Computed values

| Formula | Method | Remark | Result |
|---|---|---|---|
| CuAl(11-2) [C2/m]/BeSe(110) [F-43m] junction | r2SCAN+rVV10 | this method failed a lab check: work of separation | W_sep 0.705 J m⁻² |
| InP(111)B [F-43m]/BiF3(100) [Pnma] junction | r2SCAN+rVV10 | - | W_sep 1.01 J m⁻²; shortest interfacial contact distance 2.09 angstrom; interface dipole 0.742 eV |
| Fd-3m Ge(110) on Fddd Ag2SO4(011) | r2SCAN+rVV10 | - | W_sep 1.15 J m⁻²; shortest interfacial contact distance 1.95 angstrom; interface dipole 0.420 eV |
| KMgH3(100) [Pm-3m]/MgIn2S4(100) [Fd-3m] junction | r2SCAN+rVV10 | - | W_sep 1.35 J m⁻²; shortest interfacial contact distance 1.79 angstrom; interface dipole -2.87 eV |
| AlTi4N3(0001) [P63/mmc]/Bi2TeO6(110) [Cmce] junction | r2SCAN+rVV10 | this method failed a lab check: work of separation | W_sep 6.72 J m⁻² |
| CoF2(110) [P42/mnm]/MnF2(110) [P42/mnm] junction | r2SCAN+rVV10 | - | W_sep 1.51 J m⁻²; shortest interfacial contact distance 1.97 angstrom; interface dipole 0.229 eV |
| LiPd(10-11) [P-6m2]/YFeO3(110) [Pnma] junction | r2SCAN+rVV10 | this method failed a lab check: work of separation | W_sep 2.00 J m⁻² |
| NiAl(110) on LaAlO3(10−10) (rhombohedral perovskite structure) | r2SCAN+rVV10 | this method failed a lab check: a work of adhesion's change between two substrates | W_sep 0.920 J m⁻²; W_adh (upper limit 2 × metal surface energy) 0.920 J m⁻²; contact angle 123 ° |
| I4/mmm Bi2O2Te(112) on C2/c Ta2O5(100) | r2SCAN+rVV10 | - | W_sep 0.409 J m⁻²; shortest interfacial contact distance 2.35 angstrom; interface dipole -0.613 eV |
| CaWO4(001) [I41/a]/Si(110) [Fd-3m] junction, lattice match 4 | r2SCAN+rVV10 | - | W_sep 0.720 J m⁻²; shortest interfacial contact distance 1.69 angstrom; interface dipole -1.36 eV |
| Cu3Au(110) [Pm-3m]/W(110) [Im-3m] junction | r2SCAN+rVV10 | - | W_sep 4.09 J m⁻²; shortest interfacial contact distance 2.50 angstrom; work function difference (Cu3Au minus W) -0.506 eV |
| C2/c LuNbO4(110) on R-3m Ba3As2O8(01-12) | r2SCAN+rVV10 | - | W_sep 1.41 J m⁻²; shortest interfacial contact distance 2.15 angstrom; interface dipole 0.340 eV |
| HgCdTe2(100) [P-4m2] [zincblende (110)]/CdS(110) [F-43m] junction | r2SCAN+rVV10 | - | W_sep 0.305 J m⁻²; shortest interfacial contact distance 2.54 angstrom; interface dipole -0.398 eV |
| TiC(100) [Fm-3m]/CoSi(100) [P213] junction, lattice match 3 | r2SCAN+rVV10 | - | W_sep 2.54 J m⁻²; shortest interfacial contact distance 1.92 angstrom; work function difference (TiC minus CoSi) 0.0745 eV |
| P63/mmc V2AlC(0001) on Fm-3m ZrO2(111), fit 2 | r2SCAN+rVV10 | this method failed a lab check: work of separation | W_sep 2.77 J m⁻² |
| MoTe2(0001) [P63/mmc]/RbLuS2(0001) [R-3m] junction | r2SCAN+rVV10 | - | W_sep 0.260 J m⁻²; shortest interfacial contact distance 3.63 angstrom; interface dipole 2.54 eV |
| La2O3(0001) [P-3m1]/ZnS(111)B [F-43m] junction, lattice match 2 | r2SCAN+rVV10 | - | W_sep 0.957 J m⁻²; shortest interfacial contact distance 1.87 angstrom; interface dipole -0.249 eV |
| ZnCN2(110) [I-42d]/GaSe(0001) [P63/mmc] junction | r2SCAN+rVV10 | - | W_sep 0.265 J m⁻²; shortest interfacial contact distance 3.17 angstrom; interface dipole 0.276 eV |
| SrO(100) [Fm-3m]/Ga2O3(01-12) [R-3c] junction | r2SCAN+rVV10 | - | W_sep 2.37 J m⁻²; shortest interfacial contact distance 2.04 angstrom; interface dipole -3.06 eV |
| PbTe(111) [Fm-3m]/YSF(0001) [P63/mmc] junction | r2SCAN+rVV10 | - | W_sep 0.530 J m⁻²; shortest interfacial contact distance 2.36 angstrom; interface dipole -1.23 eV |
| ZrC(100) [Fm-3m]/HfC(100) [Fm-3m] junction | r2SCAN+rVV10 | - | W_sep 4.12 J m⁻²; shortest interfacial contact distance 2.33 angstrom; work function difference (ZrC minus HfC) -0.170 eV |
| Pm-3m HoHg(100) on P-4m2 AlInP2(001) [zincblende (100)] | r2SCAN+rVV10 | this method failed a lab check: work of separation | W_sep 2.52 J m⁻² |
| Im-3m Li(111) on Pm-3m Ni3Ge(111) | r2SCAN+rVV10 | - | W_sep 2.13 J m⁻²; shortest interfacial contact distance 2.40 angstrom; work function difference (Li minus Ni3Ge) -2.13 eV |
| Al(111) [Fm-3m]/PbO(100) [Pbcm] junction | r2SCAN+rVV10 | this method failed a lab check: work of separation | W_sep 0.429 J m⁻² |